At the GGA-PBEsol level, ordered MgS0.25Se0.25Te0.5 (P-42m) (under biaxial strain of -0.5% in the (001) plane) shows a lattice strain perpendicular to the (001) planes of 0.735 %.
According to r²SCAN, Ce2GaSb4As (I4mm) (-3.6% biaxial strain in the (001) plane) has a lattice strain perpendicular to the (001) planes of 5.285 %.
According to GGA-PBEsol, Sr$_{3}$GaNbO$_{7}$ (#107) (+1% biaxial strain parallel to (001)) has a lattice strain perpendicular to the (001) planes of -1.098 %.
According to GGA-PBEsol, KAlTe$_{2}$ (#140) (+2% biaxial strain parallel to (001)) has a lattice strain perpendicular to the (001) planes of -0.540 %.
According to GGA-PBE, barium iron tantalate (Ba$_{2}$FeTaO$_{6}$) (#123) (-2% biaxial strain parallel to (001)) (remark: not the ground state) has a lattice strain perpendicular to the (001) planes of 2.308 %.
According to GGA-PBE, TbRhSi$_{3}$ (#107) (-1.5% biaxial strain parallel to (001)) has a lattice strain perpendicular to the (001) planes of 1.108 %.
According to GGA-PBEsol, Ta$_{2}$WRu$_{9}$ (#123) (-0.5% biaxial strain parallel to (001)) has a lattice strain perpendicular to the (001) planes of 0.495 %.
At the r²SCAN level, ThPd$_{2}$Si$_{2}$ (#139) (+2.4% biaxial strain parallel to (001)) shows a lattice strain perpendicular to the (001) planes of -2.492 %.
At the GGA-PBEsol level, Mg$_{14}$CuCoO$_{16}$ (#123) (-3% biaxial strain parallel to (001)) shows a lattice strain perpendicular to the (001) planes of 2.198 %.
According to GGA-PBE, WGeSi (#107) (-0.75% biaxial strain parallel to (001)) has a lattice strain perpendicular to the (001) planes of 0.330 %.
At the GGA-PBE level, ordered Ga$_{0.5}$Al$_{0.5}$P (#115) (+0.5% biaxial strain parallel to (001)) shows a lattice strain perpendicular to the (001) planes of -0.441 %.
At the GGA-PBEsol level, NaAlSi (#129) (+0.75% biaxial strain parallel to (001)) shows a lattice strain perpendicular to the (001) planes of -0.436 %.